Relaxed structures from a DFT study of the reaction Si-CH3 + CH3OH → Si-OCH3 + CH4 of one molecule with one Si-CH3 bond in porous organosilicate glass (SiCOH) with two methyl groups to three Si (modelled as Si27C18O45H54)

They can include metastable forms, forms that only their symmetry keeps from distorting, and reference structures, such as a clean host or a free molecule. Many lattices were held, and may come from another functional. Learned potentials proposed many of the starting structures, and made any amorphous part.

A cell of the film after the gas was taken out (18 C, 54 H, 45 O and 27 Si atoms), relaxed in r2SCAN+rVV10:
144
Lattice="13.1147 -0.3886 -0.0922 -0.3884 13.3201 0.3641 -0.1153 0.3827 12.5071" pbc="T T T"
H 10.749 3.966 0.114
O 2.952 0.887 0.186
C 11.323 3.036 0.177
O 9.448 12.962 0.425
Si 10.751 12.003 0.54
H 11.157 9.583 0.639
C 10.27 10.225 0.619
O 0.654 4.772 0.784
Si 1.987 10.892 0.8
Si 7.946 13.078 1.035
O 8.078 1.301 1.117
H 11.266 2.672 1.208
Si 2.052 5.444 1.252
H 6.461 3.877 1.529
O 1.598 9.484 1.455
H 9.697 10.034 1.532
H 8.165 4.367 1.56
Si 3.031 0.258 1.664
O 1.656 6.875 1.895
O 2.405 11.972 1.935
O 11.602 12.384 1.883
H 3.28 3.452 1.979
C 7.379 3.856 2.124
O 4.498 0.556 2.258
H 4.348 8.339 2.286
O 7.869 12.116 2.347
Si 7.868 2.126 2.5
C 2.958 4.386 2.451
Si 1.925 8.323 2.538
H 6.538 9.367 2.512
O 1.929 0.952 2.619
H 3.851 4.894 2.832
H 7.2 4.42 3.045
C 3.662 8.484 3.129
H 2.314 4.124 3.298
O 12.577 10.38 3.283
O 6.715 1.389 3.391
O 9.243 2.067 3.362
H 8.043 9.215 3.434
C 7.034 9.64 3.447
Si 11.809 11.806 3.375
Si 5.505 0.334 3.505
H 3.848 9.482 3.542
Si 7.14 11.463 3.647
O 0.837 8.516 3.733
O 5.658 12.128 3.803
H 3.915 7.742 3.892
Si 1.152 0.972 4.032
H 11.315 6.273 4.047
O 10.396 11.583 4.118
O 0.544 2.441 4.322
H 6.483 9.178 4.272
O 12.667 12.84 4.265
Si 0.194 9.811 4.454
H 9.861 6.952 4.811
O 4.764 0.611 4.907
Si 9.807 1.938 4.882
O 11.203 2.762 4.942
C 10.811 6.443 5.005
O 7.971 11.838 4.995
O 10.136 0.386 5.23
O 2.146 0.593 5.241
O 1.369 10.669 5.162
Si 12.741 2.661 5.443
H 10.598 5.462 5.44
H 2.821 6.077 5.355
O 12.237 8.892 5.448
Si 9.526 12.112 5.394
O 0.125 4.571 5.785
Si 3.566 0.222 5.928
H 8.391 3.681 5.879
H 7.65 2.081 6.042
C 8.598 2.627 6.09
Si 11.877 7.447 6.111
H 3.565 8.822 6.175
H 3.061 4.645 6.361
C 2.662 5.665 6.357
O 0.179 7.089 6.537
O 3.212 11.936 6.547
Si 2.11 10.747 6.607
H 12.591 0.612 6.814
Si 0.865 5.631 6.755
H 9.854 10.152 6.839
C 10.001 11.232 6.934
C 12.896 1.651 6.98
C 2.945 9.16 7.011
H 8.981 2.561 7.114
H 3.241 6.259 7.069
H 2.199 8.387 7.217
H 11.062 11.4 7.155
H 0.814 2.028 7.438
H 3.711 2.206 7.376
C 3.765 1.122 7.515
O 11.122 7.765 7.518
O 0.961 11.122 7.707
H 12.271 2.067 7.777
H 9.418 11.591 7.787
H 3.584 9.269 7.89
H 4.731 0.89 7.975
H 2.976 0.83 8.218
O 0.632 5.191 8.31
Si 11.62 7.908 9.063
H 4.525 7.105 9.203
O -0.241 9.327 9.231
Si 0.64 10.669 9.222
H 5.086 9.649 9.385
H 2.298 3.381 9.627
O 12.15 6.457 9.568
H 4.352 5.425 9.723
Si 0.31 5.86 9.752
H 9.9 9.47 9.823
H 5.013 11.35 9.871
H 9.36 7.787 9.977
O 2.051 10.41 9.961
O -0.179 11.854 9.96
H 3.747 2.46 10.088
C 4.429 6.456 10.081
C 10.214 8.459 10.102
O 1.596 6.714 10.233
C 4.901 10.322 10.227
C 2.876 2.996 10.474
O 1.208 0.696 10.686
H 5.351 6.546 10.665
O -0.042 4.663 10.763
Si 3.25 10.056 10.991
H 5.681 10.136 10.972
H 7.011 0.318 11.055
H 3.236 3.846 11.064
Si 2.961 6.946 11.081
H 10.493 8.463 11.159
Si -0.086 12.706 11.329
O 3.075 8.518 11.483
Si 1.865 1.912 11.553
O 11.547 12.715 11.736
H 6.788 11.952 11.924
H 10.729 2.673 12.042
O 0.675 2.698 12.319
Si -0.166 4.09 12.287
H 9.535 10.319 12.272
O 3.115 11.041 12.287
C 6.588 12.966 12.282
O 2.892 6.076 12.452
O 0.583 11.799 12.491
H 5.571 12.986 12.688
